Relaxed structures from a DFT study of Al(CH3)2 adsorbed on Al-terminated RuAl(100) precovered with 6.5 CH3 per nm²

They can include metastable forms and reference structures, such as a clean host or a free molecule. Learned potentials proposed many of the starting structures, and made any amorphous part.

A slab (Al49C9H27Ru36), relaxed in rev-vdW-DF2 with the first 48 atoms held:
121
Lattice="10.7907 0 0 -4.1503 9.9606 0 0 0 25" pbc="T T F"
Al 0 0 6
Al 4.15 0.83 6
Al 8.3 1.66 6
Al 1.66 2.49 6
Al 5.81 3.32 6
Al -0.83 4.15 6
Al 3.32 4.98 6
Al 7.471 5.81 6
Al 0.83 6.64 6
Al 4.98 7.471 6
Al -1.66 8.3 6
Al 2.49 9.131 6
Ru 2.075 0.415 7.496
Ru 6.225 1.245 7.496
Ru -0.415 2.075 7.496
Ru 3.735 2.905 7.496
Ru 7.886 3.735 7.496
Ru 1.245 4.565 7.496
Ru 5.395 5.395 7.496
Ru -1.245 6.225 7.496
Ru 2.905 7.056 7.496
Ru 7.055 7.886 7.496
Ru 0.415 8.716 7.496
Ru 4.565 9.546 7.496
Al 0 0 8.993
Al 4.15 0.83 8.993
Al 8.3 1.66 8.993
Al 1.66 2.49 8.993
Al 5.81 3.32 8.993
Al -0.83 4.15 8.993
Al 3.32 4.98 8.993
Al 7.471 5.81 8.993
Al 0.83 6.64 8.993
Al 4.98 7.471 8.993
Al -1.66 8.3 8.993
Al 2.49 9.131 8.993
Ru 2.075 0.415 10.489
Ru 6.225 1.245 10.489
Ru -0.415 2.075 10.489
Ru 3.735 2.905 10.489
Ru 7.886 3.735 10.489
Ru 1.245 4.565 10.489
Ru 5.395 5.395 10.489
Ru -1.245 6.225 10.489
Ru 2.905 7.056 10.489
Ru 7.055 7.886 10.489
Ru 0.415 8.716 10.489
Ru 4.565 9.546 10.489
Al 4.105 0.819 11.974
Al 8.319 1.665 11.954
Al 1.678 2.483 11.985
Al 5.838 3.351 11.976
Al -0.831 4.108 11.956
Al 3.327 5.005 12.005
Al 7.451 5.829 11.998
Al 0.833 6.676 11.962
Al 4.96 7.433 12.013
Al -1.675 8.31 12.001
Al 2.495 9.111 11.98
Al -4.125 9.952 12.007
Ru 6.235 1.263 13.419
Ru -0.395 2.06 13.485
Ru 3.791 2.939 13.466
Ru 7.899 3.799 13.524
Ru 1.201 4.654 13.479
Ru -1.211 6.123 13.481
Ru 7.001 7.874 13.528
Ru 0.449 8.717 13.494
Ru 4.534 9.489 13.502
Ru 5.4 5.362 13.576
Ru 2.864 7.051 13.566
Ru 2.049 0.415 13.915
Al 4.289 0.874 14.749
Al 8.286 1.674 14.675
Al 1.675 2.686 14.731
Al -1.623 8.12 14.72
Al 6.426 9.919 14.947
Al 3.286 4.949 15.047
Al 5.88 3.317 15.077
Al -0.833 4.07 15.078
Al 7.49 5.852 15.076
Al 0.818 6.688 15.09
Al 4.906 7.381 15.08
Al 2.515 9.181 15.054
Al 1.861 0.373 16.409
H 2.739 3.281 17.01
C 2.925 4.377 16.955
C 7.821 6.283 17.015
C 2.555 9.648 17.01
H 5.505 9.917 16.967
C 6.012 3.17 17.071
C -0.815 3.684 17.053
C 0.65 6.929 17.077
C 4.722 7.134 17.068
C 10.726 0.133 17.175
H 7.337 0.58 17.18
H -1.897 6.467 17.179
H 9.339 2.804 17.254
H 3.665 6.962 17.312
H 7.279 7.197 17.296
H 0.043 7.82 17.316
H 7.016 2.837 17.384
H 0.196 3.442 17.424
H 2.039 4.869 17.377
H 5.27 6.236 17.382
H 1.555 9.919 17.385
H 5.289 2.463 17.506
H 1.629 7.095 17.548
H 5.84 4.141 17.557
H 3.766 4.553 17.64
H 0.187 6.071 17.583
H -0.055 1.095 17.718
H -1.202 4.494 17.685
H 7.521 5.499 17.728
H 5.066 7.961 17.703
H 2.933 8.858 17.669
H 6.84 9.291 17.884
H 3.934 0.844 17.955
C 2.891 0.519 18.075
H -1.245 9.504 18.589
H 2.396 1.241 18.746

A slab (Al49C9H27Ru36), relaxed in rev-vdW-DF2 with the first 48 atoms held:
121
Lattice="10.7907 0 0 -4.1503 9.9606 0 0 0 25" pbc="T T F"
Al 0 0 6
Al 4.15 0.83 6
Al 8.3 1.66 6
Al 1.66 2.49 6
Al 5.81 3.32 6
Al -0.83 4.15 6
Al 3.32 4.98 6
Al 7.471 5.81 6
Al 0.83 6.64 6
Al 4.98 7.471 6
Al -1.66 8.3 6
Al 2.49 9.131 6
Ru 2.075 0.415 7.496
Ru 6.225 1.245 7.496
Ru -0.415 2.075 7.496
Ru 3.735 2.905 7.496
Ru 7.886 3.735 7.496
Ru 1.245 4.565 7.496
Ru 5.395 5.395 7.496
Ru -1.245 6.225 7.496
Ru 2.905 7.056 7.496
Ru 7.055 7.886 7.496
Ru 0.415 8.716 7.496
Ru 4.565 9.546 7.496
Al 0 0 8.993
Al 4.15 0.83 8.993
Al 8.3 1.66 8.993
Al 1.66 2.49 8.993
Al 5.81 3.32 8.993
Al -0.83 4.15 8.993
Al 3.32 4.98 8.993
Al 7.471 5.81 8.993
Al 0.83 6.64 8.993
Al 4.98 7.471 8.993
Al -1.66 8.3 8.993
Al 2.49 9.131 8.993
Ru 2.075 0.415 10.489
Ru 6.225 1.245 10.489
Ru -0.415 2.075 10.489
Ru 3.735 2.905 10.489
Ru 7.886 3.735 10.489
Ru 1.245 4.565 10.489
Ru 5.395 5.395 10.489
Ru -1.245 6.225 10.489
Ru 2.905 7.056 10.489
Ru 7.055 7.886 10.489
Ru 0.415 8.716 10.489
Ru 4.565 9.546 10.489
Al 4.105 0.819 11.974
Al 8.319 1.665 11.954
Al 1.678 2.483 11.986
Al 5.838 3.351 11.976
Al -0.831 4.108 11.956
Al 3.327 5.005 12.005
Al 7.451 5.829 11.998
Al 0.833 6.676 11.962
Al 4.96 7.433 12.013
Al -1.675 8.31 12.001
Al 2.495 9.111 11.98
Al -4.125 9.952 12.007
Ru 6.235 1.263 13.419
Ru -0.394 2.06 13.485
Ru 3.792 2.939 13.466
Ru 7.899 3.799 13.524
Ru 1.201 4.654 13.479
Ru -1.211 6.123 13.48
Ru 7.001 7.875 13.528
Ru 0.448 8.717 13.494
Ru 4.535 9.489 13.502
Ru 5.4 5.362 13.575
Ru 2.863 7.051 13.566
Ru 2.049 0.416 13.916
Al 4.289 0.874 14.749
Al 8.287 1.674 14.675
Al 1.675 2.687 14.731
Al -1.623 8.12 14.72
Al 6.426 9.919 14.947
Al 3.286 4.949 15.046
Al 5.881 3.317 15.077
Al -0.832 4.07 15.078
Al 7.489 5.853 15.076
Al 0.818 6.688 15.09
Al 4.906 7.38 15.08
Al 2.515 9.181 15.054
Al 1.861 0.374 16.409
H 2.718 3.284 17.007
C 2.925 4.376 16.953
C 7.822 6.284 17.014
C 2.554 9.648 17.01
H 5.505 9.919 16.969
C 6.018 3.17 17.071
C -0.814 3.685 17.053
C 0.648 6.93 17.077
C 4.722 7.131 17.068
C 10.726 0.134 17.176
H 7.329 0.584 17.18
H -1.896 6.467 17.178
H 9.344 2.802 17.254
H 3.665 6.96 17.314
H 7.281 7.2 17.294
H 0.035 7.817 17.315
H 7.024 2.839 17.38
H 0.198 3.448 17.424
H 2.052 4.883 17.384
H 5.27 6.232 17.381
H 1.553 9.91 17.387
H 5.298 2.461 17.508
H 1.626 7.102 17.549
H 5.845 4.141 17.558
H 3.774 4.533 17.632
H 0.189 6.069 17.583
H -0.054 1.095 17.719
H -1.205 4.494 17.684
H 7.521 5.502 17.728
H 5.068 7.958 17.703
H 2.94 8.86 17.668
H 6.84 9.292 17.885
H 3.931 0.862 17.952
C 2.892 0.526 18.074
H -1.233 9.511 18.587
H 2.391 1.243 18.747

A slab (Al49C9H27Ru36), relaxed in rev-vdW-DF2 with the first 48 atoms held:
121
Lattice="10.7907 0 0 -4.1503 9.9606 0 0 0 25" pbc="T T F"
Al 0 0 6
Al 4.15 0.83 6
Al 8.3 1.66 6
Al 1.66 2.49 6
Al 5.81 3.32 6
Al -0.83 4.15 6
Al 3.32 4.98 6
Al 7.471 5.81 6
Al 0.83 6.64 6
Al 4.98 7.471 6
Al -1.66 8.3 6
Al 2.49 9.131 6
Ru 2.075 0.415 7.496
Ru 6.225 1.245 7.496
Ru -0.415 2.075 7.496
Ru 3.735 2.905 7.496
Ru 7.886 3.735 7.496
Ru 1.245 4.565 7.496
Ru 5.395 5.395 7.496
Ru -1.245 6.225 7.496
Ru 2.905 7.056 7.496
Ru 7.055 7.886 7.496
Ru 0.415 8.716 7.496
Ru 4.565 9.546 7.496
Al 0 0 8.993
Al 4.15 0.83 8.993
Al 8.3 1.66 8.993
Al 1.66 2.49 8.993
Al 5.81 3.32 8.993
Al -0.83 4.15 8.993
Al 3.32 4.98 8.993
Al 7.471 5.81 8.993
Al 0.83 6.64 8.993
Al 4.98 7.471 8.993
Al -1.66 8.3 8.993
Al 2.49 9.131 8.993
Ru 2.075 0.415 10.489
Ru 6.225 1.245 10.489
Ru -0.415 2.075 10.489
Ru 3.735 2.905 10.489
Ru 7.886 3.735 10.489
Ru 1.245 4.565 10.489
Ru 5.395 5.395 10.489
Ru -1.245 6.225 10.489
Ru 2.905 7.056 10.489
Ru 7.055 7.886 10.489
Ru 0.415 8.716 10.489
Ru 4.565 9.546 10.489
Al 4.128 0.811 11.963
Al 8.321 1.69 11.954
Al 1.679 2.495 11.972
Al 5.809 3.353 11.996
Al -0.85 4.155 11.997
Al 3.33 4.998 11.994
Al 7.457 5.833 12.021
Al 0.827 6.608 11.985
Al 4.997 7.427 11.989
Al -1.651 8.297 12.004
Al 2.482 9.123 11.957
Al 6.629 9.956 11.969
Ru 4.549 9.553 13.437
Ru 1.996 0.419 13.511
Ru 6.231 1.22 13.451
Ru -0.336 2.074 13.523
Ru 3.737 2.903 13.491
Ru 7.882 3.77 13.514
Ru 1.181 4.518 13.524
Ru 2.855 7.099 13.517
Ru 7.1 7.936 13.542
Ru 0.451 8.655 13.508
Ru -1.204 6.239 13.565
Ru 5.418 5.365 13.777
Al 4.123 0.784 14.676
Al 8.338 1.67 14.68
Al 3.208 4.993 14.741
Al 4.954 7.555 14.727
Al 5.836 3.151 14.912
Al 7.591 5.901 14.935
Al 1.727 2.483 15.091
Al -0.868 4.101 15.074
Al 0.827 6.583 15.1
Al -1.598 8.374 15.063
Al 2.498 9.185 15.057
Al 6.555 9.954 15.086
Al 5.605 5.195 16.482
H 6.033 2.128 16.869
H -2.319 6.148 16.929
C -1.13 3.73 17.036
C -1.308 8.816 17.005
C 2.604 9.529 17.036
C 2.028 2.471 17.077
C 5.751 3.169 17.111
C 7.391 6.056 17.14
C 0.887 6.417 17.095
C 6.201 9.825 17.062
H 8.625 3.385 17.202
H -0.233 8.785 17.233
H -1.652 9.845 17.186
H 7.419 0.425 17.25
H 3.013 2.035 17.312
H -0.47 2.91 17.348
H 5.55 8.959 17.28
H 9.809 0.747 17.443
H 1.244 5.418 17.387
H 2.017 3.489 17.504
H 7.06 7.059 17.45
H 1.623 9.76 17.485
H 1.287 1.885 17.64
H 4.767 3.088 17.597
H -0.105 6.54 17.551
H 1.548 7.16 17.562
H 3.016 8.684 17.609
H -0.947 4.564 17.727
H -3.686 9.71 17.676
H 3.341 5.489 17.802
C 4.357 5.908 17.832
H 4.252 7.004 17.794
H -1.806 8.181 17.754
H 6.498 3.436 17.878
H 7.396 5.402 18.03
H 4.781 5.657 18.821

A slab (Al48C7H21Ru36), relaxed in rev-vdW-DF2 with the first 48 atoms held:
112
Lattice="10.7907 0 0 -4.1503 9.9606 0 0 0 25" pbc="T T F"
Al 0 0 6
Al 4.15 0.83 6
Al 8.3 1.66 6
Al 1.66 2.49 6
Al 5.81 3.32 6
Al -0.83 4.15 6
Al 3.32 4.98 6
Al 7.471 5.81 6
Al 0.83 6.64 6
Al 4.98 7.471 6
Al -1.66 8.3 6
Al 2.49 9.131 6
Ru 2.075 0.415 7.496
Ru 6.225 1.245 7.496
Ru -0.415 2.075 7.496
Ru 3.735 2.905 7.496
Ru 7.886 3.735 7.496
Ru 1.245 4.565 7.496
Ru 5.395 5.395 7.496
Ru -1.245 6.225 7.496
Ru 2.905 7.056 7.496
Ru 7.055 7.886 7.496
Ru 0.415 8.716 7.496
Ru 4.565 9.546 7.496
Al 0 0 8.993
Al 4.15 0.83 8.993
Al 8.3 1.66 8.993
Al 1.66 2.49 8.993
Al 5.81 3.32 8.993
Al -0.83 4.15 8.993
Al 3.32 4.98 8.993
Al 7.471 5.81 8.993
Al 0.83 6.64 8.993
Al 4.98 7.471 8.993
Al -1.66 8.3 8.993
Al 2.49 9.131 8.993
Ru 2.075 0.415 10.489
Ru 6.225 1.245 10.489
Ru -0.415 2.075 10.489
Ru 3.735 2.905 10.489
Ru 7.886 3.735 10.489
Ru 1.245 4.565 10.489
Ru 5.395 5.395 10.489
Ru -1.245 6.225 10.489
Ru 2.905 7.056 10.489
Ru 7.055 7.886 10.489
Ru 0.415 8.716 10.489
Ru 4.565 9.546 10.489
Al 4.142 0.831 11.958
Al 8.303 1.664 11.962
Al 1.682 2.514 11.965
Al 5.826 3.351 11.996
Al -0.828 4.142 11.98
Al 3.325 5.002 12.025
Al 7.46 5.814 12.003
Al 0.84 6.649 11.994
Al 4.957 7.44 12.014
Al -1.664 8.281 11.974
Al 2.492 9.114 11.995
Al 6.629 9.942 11.961
Ru 2.065 0.413 13.492
Ru 6.221 1.263 13.46
Ru -0.399 2.077 13.463
Ru 3.785 2.943 13.513
Ru 7.894 3.785 13.533
Ru 1.221 4.615 13.532
Ru -1.219 6.163 13.522
Ru 7.017 7.856 13.515
Ru 0.44 8.703 13.507
Ru 4.533 9.501 13.519
Ru 5.402 5.387 13.596
Ru 2.883 7.054 13.591
Al 4.157 0.836 14.733
Al 8.3 1.663 14.707
Al 1.684 2.523 14.726
Al -1.658 8.268 14.723
Al 6.611 9.952 14.749
Al 5.868 3.318 15.096
Al -0.827 4.068 15.082
Al 3.298 4.963 15.098
Al 7.501 5.847 15.093
Al 0.81 6.672 15.106
Al 4.941 7.442 15.108
Al 2.469 9.183 15.072
C -0.801 3.531 17.023
C 3.059 4.545 17.042
C 7.863 6.245 17.023
C 2.328 9.677 17.012
H 9.502 2.543 17.133
C 6.022 3.201 17.084
C 0.661 6.823 17.096
C 4.892 7.535 17.102
H 5.501 0.192 17.215
H 3.348 3.498 17.23
H -1.848 6.202 17.212
H 7.244 0.464 17.287
H 2.005 4.657 17.33
H 7.532 7.27 17.256
H 7.056 2.97 17.392
H 0.231 3.4 17.396
H 0.076 7.714 17.384
H 5.375 2.424 17.519
H 3.856 7.513 17.463
H 5.35 8.464 17.486
H 5.748 4.152 17.562
H 0.178 5.949 17.554
H 5.415 6.691 17.569
H 1.65 6.921 17.564
H -1.315 4.213 17.715
H 3.651 5.168 17.729
H 7.377 5.573 17.746
H 2.422 8.847 17.721
